Calculated properties

DFT-HSE06 predicts that lead replacing zinc (Pb(Zn)) in chalcopyrite-type ZnGeP2 (on 1 of 8 sublattice sites) has a substitution energy of 3.23 eV.

DFT (LDA) predicts that lithium replacing silver (Li(Ag)) (4-fold site) in Al4ZnAg3Sr2 in No. 21 (on 1 of 9 sublattice sites) (remark: doubtful: it includes the strain energy of another functional's geometry) has a substitution energy of 0.46 eV.

DFT-PBEsol gives phosphorus replacing tellurium (P(Te)) in BiGaTe2 in No. 166 (on 1 of 14 sublattice sites) (remark: doubtful) a substitution energy of 0.44 eV.

DFT-PBEsol gives gallium replacing arsenic (Ga(As)) in Ca3Ba3As2P4 in No. 189 (on 1 of 6 sublattice sites) a substitution energy of 1.72 eV.

DFT-r2SCAN predicts that platinum replacing lithium (Pt(Li)) (next to 1 As, 3 Li and 2 Sb) in Li4Cs2AsSb in No. 25 (on 1 of 16 sublattice sites) has a substitution energy of 1.03 eV.

MS1 predicts that indium replacing zirconium (In(Zr)) in Co7Zr4Ge6 in No. 229 (on 1 of 8 sublattice sites) (remark: doubtful: it includes the strain energy of another functional's geometry) has a substitution energy of 2.86 eV.

r²SCAN+rVV10+SOC gives hafnium replacing barium (Hf(Ba)) in TaLaBa2O6 in No. 148 (on 1 of 8 sublattice sites) a substitution energy of 3.84 eV.

DFT-PBEsol gives Cd substituting for Pd (site 2 of 3) in Pd3Cu3In2 in Pmmm (1 in 12) a substitution energy of 1.49 eV.

DFT-PBEsol gives copper replacing platinum (Cu(Pt)) in Zn4AuPtLa2 in No. 38 (on 1 of 4 sublattice sites) a substitution energy of 1.59 eV.

DFT-HSE06 predicts that tantalum replacing calcium (Ta(Ca)) in Bi2In2Ca in No. 194 (on 1 of 6 sublattice sites) (remark: doubtful: it includes the strain energy of another functional's geometry) has a substitution energy of 5.44 eV.

DFT-PBEsol gives manganese replacing rhodium (Mn(Rh)) in L12 Rh3Ta (on 1 of 24 sublattice sites) a substitution energy of 0.81 eV.

DFT-HSE06 predicts that gallium replacing niobium (Ga(Nb)) in delta′-NbN in No. 194 (on 1 of 24 sublattice sites) (remark: doubtful: it includes the strain energy of another functional's geometry) has a substitution energy of 4.38 eV.

DFT-r2SCAN predicts that Sb substituting for Se (site 1 of 3) in a sheet of Hf2SSe3 (1 in 18) (remark: doubtful) has a substitution energy of 3.06 eV.

GAM predicts that Mn substituting for Ge (site 1 of 2) in GeS2 in Fdd2 (1 in 12) (remark: doubtful: it includes the strain energy of another functional's geometry) has a substitution energy of 1.16 eV.

r²SCAN+D3(BJ)-ATM gives oxygen replacing sulfur (O(S)) in BiCa2S in No. 166 (on 1 of 7 sublattice sites) (remark: doubtful: it includes the strain energy of another functional's geometry) a substitution energy of -0.98 eV.

DFT-PBEsol gives calcium replacing magnesium (Ca(Mg)) in MnMgRb2F6 in No. 123 (on 1 of 4 sublattice sites) (remark: not the ground state) a substitution energy of -0.96 eV.